formula	space group	theory	result
La2Ni4CuAs3	P-4m2	r2SCAN	elastic constant (C11) 210 GPa; elastic constant (C12) 65.7 GPa; elastic constant (C13) 99.9 GPa; elastic constant (C33) 191 GPa; elastic constant (C44) 61.5 GPa; elastic constant (C66) 35.5 GPa
Na3SbO4	P2/c	r2SCAN	elastic constant (C46) -15.9 GPa
Ca2PtAlO6	P21/c	r2SCAN	elastic constant (C44) 110 GPa; elastic constant (C55) 91.5 GPa; elastic constant (C66) 80.2 GPa; elastic constant (C15) -6.7 GPa; elastic constant (C25) -9.1 GPa; elastic constant (C35) 13.7 GPa
Gd2Si4CN6	P21/c	r2SCAN	elastic constant (C46) -0.2 GPa
Pd5As	C2/m	r2SCAN	elastic constant (C44) 63.0 GPa; elastic constant (C55) 34.0 GPa; elastic constant (C66) 50.1 GPa; elastic constant (C15) 1.8 GPa; elastic constant (C25) 16.1 GPa; elastic constant (C35) -2.3 GPa
BiScTeO6	P-31c	r2SCAN	elastic constant (C11) 260 GPa; elastic constant (C12) 121 GPa; elastic constant (C13) 95.2 GPa; elastic constant (C33) 158 GPa; elastic constant (C44) 73.0 GPa; elastic constant (C15) 19.3 GPa
La2SeS2	P-3m1	r2SCAN+rVV10	elastic constant (C11) 98.8 GPa; elastic constant (C12) 59.3 GPa; elastic constant (C13) 47.3 GPa; elastic constant (C33) 69.6 GPa; elastic constant (C44) 38.5 GPa; elastic constant (C14) 9.7 GPa
LaCrO3	Pnma	r2SCAN+U	elastic constant (C11) 292 GPa; elastic constant (C12) 90.3 GPa; elastic constant (C13) 141 GPa; elastic constant (C22) 330 GPa; elastic constant (C23) 131 GPa; elastic constant (C33) 331 GPa
Au2ZnAl6	Immm	r2SCAN	elastic constant (C11) 175 GPa; elastic constant (C12) 84.9 GPa; elastic constant (C13) 51.6 GPa; elastic constant (C22) 155 GPa; elastic constant (C23) 83.5 GPa; elastic constant (C33) 185 GPa
Sr4HfZr3O12	P-1	r2SCAN	elastic constant (C24) 0.8 GPa; elastic constant (C25) 0.1 GPa; elastic constant (C26) 0.1 GPa; elastic constant (C34) 1.1 GPa; elastic constant (C35) 0.1 GPa; elastic constant (C36) 0.2 GPa
Ti4InBi	Cmmm	r2SCAN	elastic constant (C44) 89.7 GPa; elastic constant (C55) 3.1 GPa; elastic constant (C66) 78.5 GPa
ordered MgTe0.75S0.25	Pmm2	r2SCAN+rVV10	elastic constant (C11) 67.3 GPa; elastic constant (C12) 24.3 GPa; elastic constant (C13) 36.3 GPa; elastic constant (C22) 69.8 GPa; elastic constant (C23) 37.5 GPa; elastic constant (C33) 50.5 GPa
Na4SiO4	P-1	r2SCAN	elastic constant (C44) 32.3 GPa; elastic constant (C55) 38.9 GPa; elastic constant (C66) 37.2 GPa; elastic constant (C14) -4.7 GPa; elastic constant (C15) 10.9 GPa; elastic constant (C16) -2.0 GPa
Sc2Pt2Ga3Si	Cm	r2SCAN	elastic constant (C46) 1.5 GPa
Mg2RhSi	P63/mmc	r2SCAN	elastic constant (C11) 235 GPa; elastic constant (C12) 105 GPa; elastic constant (C13) 42.3 GPa; elastic constant (C33) 125 GPa; elastic constant (C44) 69.7 GPa
C10H8CdCl2N2	C2/c	r2SCAN+rVV10	elastic constant (C11) 20.3 GPa; elastic constant (C12) 8.6 GPa; elastic constant (C13) 14.6 GPa; elastic constant (C22) 45.0 GPa; elastic constant (C23) 10.1 GPa; elastic constant (C33) 24.4 GPa